Calculated properties

When substitutional Ge on one Si site 1.9 Å below the Si-terminated NbSi2(10-12) surface is calculated with rev-vdW-DF2, the height of Ge above the clean surface's top atoms is -1.87 Å, the displacement of Ge from the lattice site is 0.03 Å, the distance from Ge to the nearest Si is 2.53 Å, the distance from Ge to the nearest Nb is 2.59 Å, the Bader charge of Ge is -0.50 e and the largest displacement of a host atom is 0.12 Å. When substitutional Ge on one Si site 0.4 Å below the Si-terminated TaSi2(10-12) surface is calculated with rev-vdW-DF2, the height of Ge above the clean surface's top atoms is -0.20 Å, the displacement of Ge from the lattice site is 0.17 Å, the distance from Ge to the nearest Si is 2.56 Å, the distance from Ge to the nearest Ta is 2.76 Å, the Bader charge of Ge is -0.35 e and the largest displacement of a host atom is 0.02 Å. When Ge in place of one N atom 2.4 Å below the N-terminated ε-TaN(10-11) surface is calculated with rev-vdW-DF2, the height of Ge above the clean surface's top atoms is -2.22 Å, the displacement of Ge from the lattice site is 0.21 Å, the distance from Ge to the nearest Ta is 2.33 Å, the distance from Ge to the nearest N is 2.62 Å, the Bader charge of Ge is -0.71 e and the largest displacement of a host atom is 0.44 Å. When stepped Mo(321) with one Mo atom at a depth of 0.7 Å replaced by Ge is calculated with rev-vdW-DF2, the height of Ge above the clean surface's top atoms is -0.50 Å, the displacement of Ge from the lattice site is 0.28 Å, the distance from Ge to the nearest Mo is 2.67 Å, the Bader charge of Ge is -0.43 e and the largest displacement of a host atom is 0.09 Å. When Ge incorporated at one Si lattice site in the surface plane of NiSi(111) with mixed Ni–Si termination (unit cell with b < a < c) is calculated with rev-vdW-DF2, the height of Ge above the clean surface's top atoms is 0.28 Å, the displacement of Ge from the lattice site is 0.30 Å, the distance from Ge to the nearest Ni is 2.42 Å, the distance from Ge to the nearest Si is 2.65 Å, the Bader charge of Ge is 0.19 e and the largest displacement of a host atom is 0.05 Å. When Ge_W in W(110) (site depth 2.2 Å) is calculated with rev-vdW-DF2, the height of Ge above the clean surface's top atoms is -2.18 Å, the displacement of Ge from the lattice site is 0.01 Å, the distance from Ge to the nearest W is 2.72 Å, the Bader charge of Ge is -0.28 e and the largest displacement of a host atom is 0.06 Å. We ran rev-vdW-DF2 on Ge_Ir in Ir(100) (site depth 3.8 Å) (remark: the real surface reconstructs, unlike this one) and found that its height of Ge above the clean surface's top atoms is -3.78 Å, its displacement of Ge from the lattice site is 0.01 Å, its distance from Ge to the nearest Ir is 2.72 Å, its Bader charge of Ge is 0.64 e and its largest displacement of a host atom is 0.03 Å. We ran rev-vdW-DF2 on Ge replacing one Si atom at a depth of 3.5 Å in Ni-terminated δ-Ni2Si(100) (unit cell with b < a < c) and found that its height of Ge above the clean surface's top atoms is -3.48 Å, its displacement of Ge from the lattice site is 0.05 Å, its distance from Ge to the nearest Ni is 2.32 Å, its Bader charge of Ge is 0.21 e and its largest displacement of a host atom is 0.11 Å. We ran rev-vdW-DF2 on Ge in place of one Si atom 0.6 Å below the Si-terminated hexagonal MoSi2(10-11) surface and found that its height of Ge above the clean surface's top atoms is -0.38 Å, its displacement of Ge from the lattice site is 0.20 Å, its distance from Ge to the nearest Si is 2.60 Å, its distance from Ge to the nearest Mo is 2.65 Å, its Bader charge of Ge is -0.10 e and its largest displacement of a host atom is 0.03 Å. When Al-terminated Al3Ti(110) with one Ti atom 1.3 Å below the surface replaced by Ge (structural relaxation displaces germanium from the site) is calculated with rev-vdW-DF2, the height of Ge above the clean surface's top atoms is 0.19 Å, the displacement of Ge from the lattice site is 1.44 Å, the distance from Ge to the nearest Al is 2.71 Å, the Bader charge of Ge is -1.07 e and the largest displacement of a host atom is 0.23 Å. We ran rev-vdW-DF2 on Ge incorporated at one Ru lattice site in the surface plane of RuAl(110) with mixed Al–Ru termination and found that its height of Ge above the clean surface's top atoms is 0.15 Å, its displacement of Ge from the lattice site is 0.17 Å, its distance from Ge to the nearest Al is 2.70 Å, its distance from Ge to the nearest Ru is 2.86 Å, its Bader charge of Ge is -0.73 e and its largest displacement of a host atom is 0.16 Å. We ran rev-vdW-DF2 on Ge in place of one Si atom 4.2 Å below the Ru/Si-terminated CsCl-type RuSi(110) surface and found that its height of Ge above the clean surface's top atoms is -4.21 Å, its displacement of Ge from the lattice site is 0.00 Å, its distance from Ge to the nearest Ru is 2.52 Å, its distance from Ge to the nearest Si is 2.94 Å, its Bader charge of Ge is 0.43 e and its largest displacement of a host atom is 0.05 Å. When the Ge_Si defect 0.6 Å beneath the Co/Si-terminated (100) surface of CoSi is calculated with rev-vdW-DF2, the height of Ge above the clean surface's top atoms is -0.38 Å, the displacement of Ge from the lattice site is 0.26 Å, the distance from Ge to the nearest Co is 2.28 Å, the distance from Ge to the nearest Si is 2.67 Å, the Bader charge of Ge is 0.18 e and the largest displacement of a host atom is 0.08 Å. We ran rev-vdW-DF2 on Si-terminated ZrSi2(021) with one Zr atom 1.1 Å below the surface replaced by Ge (axes c < a < b, Ge relaxes off the site) (remark: metastable, as a structure with a displaced host atom lies lower) and found that its height of Ge above the clean surface's top atoms is -0.16 Å, its displacement of Ge from the lattice site is 1.21 Å, its distance from Ge to the nearest Si is 2.46 Å, its Bader charge of Ge is -0.07 e and its largest displacement of a host atom is 0.75 Å. When the Ge_Ni defect 2.1 Å beneath the Al/Ni-terminated (110) surface of NiAl is calculated with rev-vdW-DF2 (remark: metastable, as a structure with a displaced host atom lies lower), the height of Ge above the clean surface's top atoms is -1.82 Å, the displacement of Ge from the lattice site is 0.32 Å, the distance from Ge to the nearest Ni is 2.56 Å, the distance from Ge to the nearest Al is 2.59 Å, the Bader charge of Ge is -1.16 e and the largest displacement of a host atom is 0.38 Å. We ran rev-vdW-DF2 on substitutional Ge on one Si site 1.5 Å below the Si-terminated IrSi(011) surface (unit cell with b < a < c) and found that its height of Ge above the clean surface's top atoms is -1.56 Å, its displacement of Ge from the lattice site is 0.12 Å, its distance from Ge to the nearest Ir is 2.49 Å, its distance from Ge to the nearest Si is 2.63 Å, its Bader charge of Ge is 0.52 e and its largest displacement of a host atom is 0.19 Å. We ran rev-vdW-DF2 on Ge in place of one Ni atom in the top plane of the ferromagnetic Ni(111) surface and found that its height of Ge above the clean surface's top atoms is 0.15 Å, its displacement of Ge from the lattice site is 0.15 Å, its distance from Ge to the nearest Ni is 2.48 Å, its Bader charge of Ge is 0.14 e, its change in the slab's magnetic moment is -2.0 μB and its largest displacement of a host atom is 0.01 Å. When the θ-CuAl2(001) slab with one Ge atom substituted at the Cu site 3.5 Å below its Al-terminated surface is calculated with rev-vdW-DF2, the height of Ge above the clean surface's top atoms is -3.33 Å, the displacement of Ge from the lattice site is 0.13 Å, the distance from Ge to the nearest Cu is 2.49 Å, the distance from Ge to the nearest Al is 2.67 Å, the Bader charge of Ge is -1.64 e and the largest displacement of a host atom is 0.25 Å. When a single Ge impurity on a lattice site in the uppermost plane of the stepped (10-15) surface of Ru is calculated with rev-vdW-DF2, the height of Ge above the clean surface's top atoms is 0.07 Å, the displacement of Ge from the lattice site is 0.07 Å, the distance from Ge to the nearest Ru is 2.63 Å, the Bader charge of Ge is 0.05 e and the largest displacement of a host atom is 0.08 Å. When substitutional Ge at the Al site 2.5 Å below the Al/Sc-terminated Al3Sc(111) surface is calculated with rev-vdW-DF2, the height of Ge above the clean surface's top atoms is -2.53 Å, the displacement of Ge from the lattice site is 0.04 Å, the distance from Ge to the nearest Sc is 2.75 Å, the distance from Ge to the nearest Al is 2.87 Å, the Bader charge of Ge is -1.26 e and the largest displacement of a host atom is 0.12 Å. When substitutional Ge on one Si site 6.1 Å below the Si-terminated CoSi2(111) surface is calculated with rev-vdW-DF2, the height of Ge above the clean surface's top atoms is -6.08 Å, the displacement of Ge from the lattice site is 0.02 Å, the distance from Ge to the nearest Co is 2.34 Å, the distance from Ge to the nearest Si is 2.71 Å, the Bader charge of Ge is 0.21 e and the largest displacement of a host atom is 0.05 Å. We ran rev-vdW-DF2 on substitutional Ge on one Si site 1.4 Å below the Si-terminated NiSi2(111) surface and found that its height of Ge above the clean surface's top atoms is -1.42 Å, its displacement of Ge from the lattice site is 0.02 Å, its distance from Ge to the nearest Ni is 2.37 Å, its distance from Ge to the nearest Si is 2.69 Å, its Bader charge of Ge is 0.16 e and its largest displacement of a host atom is 0.06 Å. We ran rev-vdW-DF2 on Ge in place of one Ta atom in the top plane of the Ta(110) surface and found that its height of Ge above the clean surface's top atoms is -0.06 Å, its displacement of Ge from the lattice site is 0.06 Å, its distance from Ge to the nearest Ta is 2.79 Å, its Bader charge of Ge is -0.87 e and its largest displacement of a host atom is 0.08 Å. When Ge in place of one Rh atom 4.3 Å below the Rh(111) surface is calculated with rev-vdW-DF2, the height of Ge above the clean surface's top atoms is -4.35 Å, the displacement of Ge from the lattice site is 0.01 Å, the distance from Ge to the nearest Rh is 2.68 Å, the Bader charge of Ge is 0.49 e and the largest displacement of a host atom is 0.03 Å.